Calculated properties

Ba5Ga5Sb (P-6m2, No. 187), (10-10)-oriented surface / r²SCAN / surface energy: 0.6 J/m²